{"compound": "(0001)-oriented Ni5Pt3O12 surface", "space_group": "R3c", "system": "slab: large", "method": "learned potential, on a structure that it relaxed and DFT didn't", "adsorption energy of H2O by a learned potential, on a structure that it relaxed and DFT didn't [eV]": -1.08, "adsorption energy of NH3 by a learned potential, on a structure that it relaxed and DFT didn't [eV]": -1.38, "adsorption energy of H2O less that of NH3 by a learned potential, on a structure that it relaxed and DFT didn't [eV]": 0.30}
{"compound": "cubic perovskite KUO3", "method": "r²SCAN", "formation energy [eV/atom]": -3.20, "lab value": "formation enthalpy -1522.9 kJ/mol (powder, 298.15 K, solution calorimetry)"}
{"compound": "NiPdIn2", "space_group": "Fm-3m", "method": "r²SCAN", "volume [Å³/atom]": 16.4}
{"compound": "Pd2Pt2Cu5Au11", "space_group": "P4/mmm", "method": "r²SCAN", "density [g/cm³]": 16.46, "energy above competing phases [meV/atom]": 33, "cohesive energy [eV/atom]": 3.88, "states at Fermi level [per eV per atom]": 0.33}
{"compound": "(311)-oriented Ca2PaN3 surface", "space_group": "Cmcm", "method": "r²SCAN", "remark": "perhaps lowered by a distortion", "surface energy [J/m2]": 0.73}
{"compound": "(010)-oriented ZnSbO3F surface", "space_group": "P-1", "method": "band alignment in G0W0 (on r²SCAN's bands)", "ionisation energy by G0W0 [eV]": 9.45, "electron affinity by G0W0 at the most stable face [eV]": 5.56}
{"compound": "AuO2", "space_group": "Pnma", "system": "(201) surface", "method": "r²SCAN+rVV10", "work function [eV]": 6.04}
{"compound": "Zr8AgAl2Pb4N4", "space_group": "Pm", "method": "PBEsol", "shear modulus [GPa]": 42, "Young's modulus [GPa]": 110}
{"compound": "CaMg3O4", "space_group": "P63/mmc", "method": "r²SCAN", "net magnetic moment [μB/atom]": 0.00}
{"compound": "Cs3Pd6In2Sn4", "space_group": "P-3m1", "method": "r²SCAN+rVV10", "volume [Å³/atom]": 33.7}
{"compound": "PtBr2F2", "space_group": "Cmmm", "method": "rev-vdW-DF2", "formation energy [eV/atom]": -0.85}
{"compound": "Zr2Ti2C3", "space_group": "C2/m", "method": "r²SCAN", "net magnetic moment [μB/atom]": 0.00}